DFT results

Within r2SCAN meta-GGA, BaTiSeS2 (C2221) is found to have a σ_abs/V for a small spherical nanoparticle in water at λ = 400–700 nm of 9.9 μm²/μm³ and a σ_abs/V for a small spherical nanoparticle in water at λ = 700–1350 nm of 3.4 μm²/μm³.